First-principles data

Crystal  Space group  System  Theory  Remark  Result
(110)-oriented SrBiBS₄ surface  C2/m  11.2 Å thin film  TASK  -  valence band maximum below the vacuum level 5.56 eV
Ba₂Mg₂AlGa  Imma  -  PET-OMAD-S (machine-learned potential)  -  transverse elastic wave velocity in the polycrystal 1.780 km s⁻¹; Debye temperature derived from elastic moduli 189.3 K
TaFe₄Al₃  P4/mmm  -  hybrid DFT (HSE06)  -  electronic density of states near the Fermi level (within about 0.2 eV) 0.368 states/eV per atom; spin polarization ratio near the Fermi energy -31.45 %; largest atomic spin magnetic moment 2.627 μB
DySI  Pmmn  two-dimensional crystal, 1 ML  BEEF-vdW  not the ground state  largest atomic spin magnetic moment 4.700 μB
Al₃BN₂P₂  P4̄m2  -  DD-r2SCANH  -  calculated largest energy gap near the Fermi level 1.389 eV; calculated occupied-unoccupied gap 1.389 eV
6H-Ba₄Ta₂O₉  P6₃/m  point defect Sc_Ta, site fraction 1/4  DFT (r2SCAN)  -  substitution energy E_sub 4.96 eV
Ga₃Al₃P₄Sb₂  Cm  point defect In_Al (site 1 of 3), site fraction 1/9  SOGGA11-X  -  calculated largest energy gap near the Fermi level 3.010 eV; calculated occupied-unoccupied gap 3.010 eV
Fe₆Pt₃PdNi₂  P4/mmm  -  PBEsol+DMFT  -  long-time d-shell moment in the paramagnet (maximum over sites) 2.573 μB; largest instantaneous d-shell magnetic moment 2.792 μB
PdAuAgIn  I4̄m2  -  DFT (r2SCAN)  -  bulk elastic modulus 129 GPa
In2Ga2S3Se  -  sheet  DFT (LDA)  doubtful  valence band maximum below the vacuum level 6.41 eV
MgAl₃Sc₂Cd₂  Immm  -  DFT (LDA)  doubtful: it includes the strain energy of another functional's geometry  mixing enthalpy with respect to I4/mmm Mg₂ScCd and I4/mmm Al₂ScCd 12.20 meV/atom
Nb₅W  Cmmm  point defect W_Nb⁰ (next to 8 Nb), 24 atoms/cell  HISS  -  electronic density of states near the Fermi level (within about 0.4 eV) 0.972 states/eV per atom